Calculated properties

Nb3MoS7Se in P3m1, +1.5% (0001) biaxial strain / PBE+D3(BJ) / energy difference ΔE with respect to the unstrained lattice 5.745 meV/atom / direction-averaged in-plane stress σip (positive for tension) 3.449 GPa
SiC in Pmm2, -1.2% (010) biaxial strain / PBE (remark: doubtful) / energy difference ΔE with respect to the unstrained lattice 3.906 meV/atom
NbWMo2S8 in P3m1, +2.25% (0001) biaxial strain / GFN1-xTB (tight binding) / energy difference ΔE with respect to the unstrained lattice 10.22 meV/atom / direction-averaged in-plane stress σip (positive for tension) 3.982 GPa
GaSbSeTe2 in Imm2, +1.5% axial strain in the [001] direction / PBEsol / energy difference ΔE with respect to the unstrained lattice 1.048 meV/atom / applied uniaxial stress (σ > 0 for tension) 0.924 GPa
ZrBr4 in P2/c, -3% biaxial strain in the (001) plane / rev-vdW-DF2 / energy difference ΔE with respect to the unstrained lattice 5.077 meV/atom / direction-averaged in-plane stress σip (positive for tension) -0.760 GPa
Li2Sb2O3Te3 in R3, -3% uniaxial strain along [0001] / PET-OMat-S (machine-learned potential) / energy difference ΔE with respect to the unstrained lattice 3.479 meV/atom / applied uniaxial stress (σ > 0 for tension) -1.449 GPa
Li5Cl4Br in Immm, +1.2% (010) biaxial strain / CHGNet 0.3.0+D3(BJ) (machine-learned potential) / energy difference ΔE with respect to the unstrained lattice 0.880 meV/atom / direction-averaged in-plane stress σip (positive for tension) 0.650 GPa
GeSi5N8 in I-4, +1.6% (001) biaxial strain / GFN1-xTB (tight binding) / energy difference ΔE with respect to the unstrained lattice 5.015 meV/atom / direction-averaged in-plane stress σip (positive for tension) 4.701 GPa
Sn2GeTe3 in P-3m1, under +2.4% shear between [1-100] and [0001] / PBEsol / energy difference ΔE with respect to the unstrained lattice 2.991 meV/atom / stress in shear 1.379 GPa
KNbO3 in Pm-3m, +1.5% (001) biaxial strain / PBE / energy difference ΔE with respect to the unstrained lattice 7.519 meV/atom / direction-averaged in-plane stress σip (positive for tension) 5.909 GPa
HfTiO4 in Cm, -2% axial strain in the [010] direction / PET-OMat-S (machine-learned potential) / energy difference ΔE with respect to the unstrained lattice 3.323 meV/atom / applied uniaxial stress (σ > 0 for tension) -3.900 GPa
Ca3Zr3Sn2C2 in P-4m2, +0.5% biaxial strain in the (100) plane / SevenNet-0 (machine-learned potential) / energy difference ΔE with respect to the unstrained lattice 0.454 meV/atom / direction-averaged in-plane stress σip (positive for tension) 0.676 GPa
In4AlAs5 in I-4m2, -0.8% uniaxial strain along [100] / MACE-MPA-0 (machine-learned potential) / energy difference ΔE with respect to the unstrained lattice 0.362 meV/atom / applied uniaxial stress (σ > 0 for tension) -0.511 GPa
Li2BiAsF12 in P-1, -0.5% axial strain in the [001] direction / PBE / energy difference ΔE with respect to the unstrained lattice 0.173 meV/atom / applied uniaxial stress (σ > 0 for tension) -0.122 GPa
TiV2NbO8 in Cmm2, under +3% shear between [001] and [100] / SevenNet-0 (machine-learned potential) / energy difference ΔE with respect to the unstrained lattice 0.207 meV/atom / stress in shear 1.214 GPa
monoclinic HfO2 in P21/c, +2% biaxial strain in the (001) plane / PET-OMat-S (machine-learned potential) / energy difference ΔE with respect to the unstrained lattice 11.14 meV/atom / direction-averaged in-plane stress σip (positive for tension) 7.563 GPa
Ti2CSn MAX phase in P6_3/mmc, under +2.25% shear between [0001] and [1-100] / PET-MAD-S 1.6 (machine-learned potential) / energy difference ΔE with respect to the unstrained lattice 2.143 meV/atom / stress in shear 1.988 GPa
CoCu in P-6m2, -0.8% (10-10) biaxial strain / MEAM (force field) / energy difference ΔE with respect to the unstrained lattice 1.366 meV/atom / direction-averaged in-plane stress σip (positive for tension) -2.384 GPa
D019 Ti3Ga, under +4.5% shear between [11-20] and [0001] / PET-OMat-S (machine-learned potential) / energy difference ΔE with respect to the unstrained lattice 6.024 meV/atom / stress in shear 2.645 GPa
cubic perovskite BaZrO3, -0.5% axial strain in the [111] direction / PET-OMat-S (machine-learned potential) / energy difference ΔE with respect to the unstrained lattice 0.240 meV/atom / applied uniaxial stress (σ > 0 for tension) -1.043 GPa
Pt3NiGeSi3 in Pm, -0.8% (001) biaxial strain / MACE-MPA-0 (machine-learned potential) / energy difference ΔE with respect to the unstrained lattice 1.372 meV/atom / direction-averaged in-plane stress σip (positive for tension) -1.854 GPa
MnFeCoNi in Pmm2, -0.8% axial strain in the [100] direction / MACE-MPA-0 (machine-learned potential) / energy difference ΔE with respect to the unstrained lattice 0.292 meV/atom / applied uniaxial stress (σ > 0 for tension) -1.044 GPa
Sr3HfTi2O9 in P4/mmm, +1.6% biaxial strain in (110), no Poisson relaxation / MACE-MPA-0+D3(BJ) (machine-learned potential) / energy difference ΔE with respect to the unstrained lattice 8.203 meV/atom / direction-averaged in-plane stress σip (positive for tension) 6.207 GPa
W4FeNiB4 in C2/m, +1.5% (100) biaxial strain / MACE-MPA-0 (machine-learned potential) / energy difference ΔE with respect to the unstrained lattice 9.301 meV/atom / direction-averaged in-plane stress σip (positive for tension) 9.301 GPa
SnSi7C8 in R3m, +2% (0001) biaxial strain / PET-OMAD-S (machine-learned potential) / energy difference ΔE with respect to the unstrained lattice 13.64 meV/atom / direction-averaged in-plane stress σip (positive for tension) 9.448 GPa
HfZr3C4 in C2/m, +3% biaxial strain in (010), no Poisson relaxation / SevenNet-l3i5 (machine-learned potential) / energy difference ΔE with respect to the unstrained lattice 37.44 meV/atom / direction-averaged in-plane stress σip (positive for tension) 14.40 GPa
AlGa2N3 in Cc, -1.5% axial strain in the [100] direction / PET-OMat-S (machine-learned potential) / energy difference ΔE with respect to the unstrained lattice 2.350 meV/atom / applied uniaxial stress (σ > 0 for tension) -4.379 GPa
MgCdSSe in R3m, +2.25% axial strain in the [11-20] direction / PET-OMat-S+D3(BJ) (machine-learned potential) / energy difference ΔE with respect to the unstrained lattice 1.726 meV/atom / applied uniaxial stress (σ > 0 for tension) 0.944 GPa
HfZrGeSiO8 in I-4, +0.8% (001) biaxial strain / PBE / energy difference ΔE with respect to the unstrained lattice 1.858 meV/atom / direction-averaged in-plane stress σip (positive for tension) 3.537 GPa
Pt4GeSi3 in Pm, +0.5% axial strain in the [010] direction / PET-MAD-S 1.6 (machine-learned potential) / energy difference ΔE with respect to the unstrained lattice 0.066 meV/atom / applied uniaxial stress (σ > 0 for tension) 0.360 GPa
CaMnSi in P4/nmm, +0.75% axial strain in the [001] direction / MACE-MPA-0 (machine-learned potential) (remark: doubtful: it relaxed to a cell whose proportions differ from the given one's by over 8%) / energy difference ΔE with respect to the unstrained lattice 0.057 meV/atom / applied uniaxial stress (σ > 0 for tension) 0.126 GPa
Zr6TiN7 in R-3m, +1% (0001) biaxial strain / PET-OMat-S (machine-learned potential) / energy difference ΔE with respect to the unstrained lattice 2.880 meV/atom / direction-averaged in-plane stress σip (positive for tension) 3.878 GPa